First-principles data

derived from r²SCAN, and from the RPA on the lowest face (on RPBE's orbitals, with r²SCAN's relaxation) predicts that stishovite (SiO2) in P42/mnm has a Griffith critical stress intensity factor from the random-phase approximation of 1.22 MPa √m.